{"compound": "Si: silicon with 1 N and 2 S added, and 4 Si removed, in charge state +1, structure 34ea7d", "method": "PBEsol", "energy relative to the starting structure [eV]": -0.77}